DFT results

H in a subsurface interstice of ferromagnetic Ni(111), adsorbate density 14.7 H nm⁻² (7/cell), lowest-energy subsurface position of the weakest-bound atom for depths down to 2.15 Å, remaining adsorbates on the surface by rev-vdW-DF2 => H vibrational frequency (lowest of three modes, frozen lattice) 765 cm^-1, middle of three vibrational eigenfrequencies with only the H atom free to move 826 cm^-1, H local vibrational mode (LVM) frequency, highest of three, host frozen 878 cm^-1
transition state of hydrogen in-diffusion at the Si–Ti-terminated TiSi(210) surface, axes b < c < a, the most weakly bound atom of an adsorbed layer of 10.3 H atoms/nm² (10 per cell), with the others left on the surface, between its most stable site up to 2.15 Å deep and that 2.15 to 4.3 Å deep by rev-vdW-DF2 (remark: the saddle leads to a state with another adatom moved) => frequency ν of the softer of the two H vibrations perpendicular to the diffusion path, host held fixed 963 cm^-1, higher of the two H vibrational frequencies perpendicular to the path (host atoms fixed) 2125 cm^-1
TS geometry for migration of atomic hydrogen into the PtSi(011) surface terminated by Si, axes b < a < c, the most weakly bound atom of an adsorbed layer of 10.1 H atoms/nm² (8 per cell), with the others left on the surface, between its most stable site on the surface and that up to 2.37 Å deep by rev-vdW-DF2 => frequency ν of the softer of the two H vibrations perpendicular to the diffusion path, host held fixed 1125 cm^-1, higher of the two H vibrational frequencies perpendicular to the path (host atoms fixed) 1443 cm^-1
surface-bound atomic hydrogen on ruthenium (10$\bar{1}$1), least strongly bound atom of the H adlayer (10.6 nm⁻², 7 per cell), lowest-energy site, other adatoms remaining on the surface by rev-vdW-DF2 => H vibrational frequency (lowest of three modes, frozen lattice) 651 cm^-1, middle of three vibrational eigenfrequencies with only the H atom free to move 782 cm^-1, H local vibrational mode (LVM) frequency, highest of three, host frozen 1185 cm^-1
the transition state for diffusion of H into the Si-terminated C49-TiSi2(021) surface, axes a < c < b, the most weakly bound atom of an adsorbed layer of 9.8 H atoms/nm² (8 per cell), with the others left on the surface, between its most stable site up to 2.37 Å deep and that 2.37 to 4.73 Å deep by rev-vdW-DF2 (remark: the real surface would probably be partly covered by its own adatoms; the saddle leads to a state with another adatom moved) => frequency ν of the softer of the two H vibrations perpendicular to the diffusion path, host held fixed 841 cm^-1, higher of the two H vibrational frequencies perpendicular to the path (host atoms fixed) 1451 cm^-1